{"compound": "Cd5S4Se", "space_group": "R3m", "system": "(11-20) surface, 6.2 Å film", "method": "r²SCAN", "mean distance to the nearest neighbour [Å]": 2.499, "distance between the film's outermost nuclei [Å]": 4.732, "shortest distance between two atoms [Å]": 2.461}
{"compound": "Hf5CN4", "space_group": "I4/m", "system": "neutral N vacancy, 30-atom cell", "method": "PBEsol", "density of states within about 0.4 eV of the Fermi level [states/eV per atom]": 0.287}
{"compound": "LaY3O6", "space_group": "Cm", "system": "(010) surface, 3.7 Å film", "method": "PBE", "ionization potential [eV]": 4.59}
{"compound": "Sr2PdZnSi6", "space_group": "Cm", "system": "(010) surface plane, 8.8 Å film", "method": "WC", "work function [eV]": 3.40}